Simulation summary

r2SCAN+rVV10 gives Al10As4S9 (P63) a bulk elastic modulus of 43 GPa. r2SCAN+U predicts that V2SiO4 (Fd-3m) has a bulk elastic modulus of 204 GPa.